First-principles data

Crystal  Symmetry  Case  Functional  Remark  Result
Ni<sub>4</sub>Sn<sub>3</sub>Sb  Cm  -  r2SCAN meta-GGA  -  volume 17.0 Å³/atom
RTP (RbTiPO<sub>5</sub>)  -  at 2.5 GPa  DFT (PBEsol)  doubtful  mean electron mass 2.14 m_e